We ran PBEsol ΔSCF on r2SCAN+rVV10 geometries on a surface Zr atom (bonded to 6 O and H, and to C of the adsorbate; 1.3 Å below the adsorbate-free surface's top heavy atom) beside intact adsorbed ZnEt2 on monoclinic ZrO2(-111) hydroxylated to 4.5 bridged OH groups/nm² (areal coverage of 0.75 per square nanometer) (remark: its lab check passed, but had no case like this; a bond of the surface opens; less sure for a transition metal in a compound) and found that its XPS chemical shift of Zr 3d5/2 from the substrate component is 0.15 eV.